Computed values

Formula & Space group & Functional & Absorption cross section per particle volume (C_abs/V) for a small sphere immersed in water, 400 to 700 nm [μm²/μm³] & Absorption cross section per particle volume (C_abs/V) for a small sphere immersed in water, 700 to 1350 nm [μm²/μm³] \\
\hline
SrCaPd4 & F-43m & DFT (r2SCAN) & 21 & 4.5 \\
RhPd3Sb2 & Ibam & DFT (r2SCAN) & 19 & 4.1 \\
Ba4SrSn3O12 & Im-3m & DFT (r2SCAN) & 1.5 & 7.2 \\
BaRuSnP & P4/nmm & r2SCAN+rVV10 & 21 & 6.8 \\